formula & space group & system & functional & remark & result \\
\hline
tetragonal intermetallic Ta$_{4}$Ru & I4/m & - & PET-OMat-S (machine-learned potential) & without LO-TO splitting & highest phonon wavenumber at q = 0 (without LO–TO splitting) 192 cm^-1 \\
hexagonal intermetallic Ti$_{4}$PbSn & P$\bar{6}$m2 & on the lattice of Ti4GaSn & GGA-PBEsol & - & optical reflectance for 589 nm light 55.05 %; refractive index n (λ = 589 nm) 3.279; k at 589 nm 3.297; refractive index n (λ = 193 nm) 2.182; k at 193 nm 2.189 \\
hexagonal intermetallic Hf$_{6}$NiBi$_{2}$ & P$\bar{6}$2m & - & r²SCAN & - & E$_{f}$ -0.31 eV per atom \\
monoclinic ordered Sn$_{0.5}$Ge$_{0.5}$S$_{0.5}$Te$_{0.5}$ & Pm & -1.5% uniaxial strain along [010] & TM & - & conduction-band effective mass 0.31 mₑ \\
Ti5NbCu6 & Immm & on the lattice of Ti5NbIr6 & r²SCAN+SOC & - & density of electronic states g(E) within roughly 0.4 eV on either side of the Fermi level 1.022 states/eV per atom \\
HfFe4Co & F-43m & - & GGA-PBEsol & - & magnetic moment per atom 1.41 μB/atom \\
monoclinic intermetallic CoNiCu$_{5}$ & Cm & - & GGA-PBEsol & - & density of electronic states g(E) within roughly 0.2 eV on either side of the Fermi level 0.769 states/eV per atom; spin polarisation in the vicinity of the Fermi level -39.43 %; maximum site-projected spin moment 1.439 μB \\
LuCoNiAs2 & P4/nmm & - & GGA-PBEsol & - & E$_{f}$ -0.75 eV per atom \\
orthorhombic indium tungsten nitride (InWN$_{3}$) & Pmc2$_{1}$ & +3% biaxial strain in the (001) plane, other dimensions held & HSE & - & theoretical band gap E$_{g}$ 1.79 eV \\
Sn2Zn2SeTe3 & Cmmm & - & r²SCAN & - & density of electronic states g(E) within roughly 0.2 eV on either side of the Fermi level 0.251 states/eV per atom \\
monoclinic ordered Sn$_{2}$HgS$_{1.5}$Te$_{1.5}$ & Pm & at 4 GPa & PET-OMAD-S (machine-learned potential) & - & atomic volume 26.4 Å3/atom \\
orthorhombic Li$_{3}$PSe$_{4}$ & Pmn2$_{1}$ & -1.6% biaxial strain in the (010) plane & HISS & - & theoretical E$_{g}$ (direct) 3.362 eV \\